Calculated properties

Crystal, Space group, Case, Functional, Ionization potential [eV]
GaAl2As3, Pmn2_1, "(100) face, 8.0 Å film", optB86b-vdW, 5.4
Sr2CeO4, Pbam, "(100) surface, 9.1 Å film", DFT-r2SCAN, 5.2
GeC, P2/m, "sheet, 2 layers", HISS, 5.0
TiMo2SiC4, P3m1, "(11-20) face, 8.3 Å film", DFT-PBEsol, 4.3
BeGeN2, -, "(110)-oriented film, about 7 Å thick (on the ordered crystal's own axes), with Ca for the outermost Be", rVV10, 3.0
ZrO2, Pca2_1, "(110) face, 7.3 Å film", DFT (LDA), 6.2
MgBeZn2Te4, P3m1, "(11-20) face, 4.2 Å film", DFT-PBEsol, 5.8
AgCuO2, P2_1/c, "(010) face, 6.5 Å film", HISS, 6.1
CdInPSe, R3m, "(11-20) face, 10.5 Å film", DFT (LDA), 5.6
NiS2, P21/c, "sheet, 2 layers", DFT (LDA), 5.2
Ca4N2BrI, R-3m, "(11-20) face, 9.3 Å film", DFT-PBEsol, 3.4
Li2TlCl3, -, "(010)-oriented film, about 8 Å thick (on the ordered crystal's own axes), with Cs for the outermost Tl", TASK, 6.1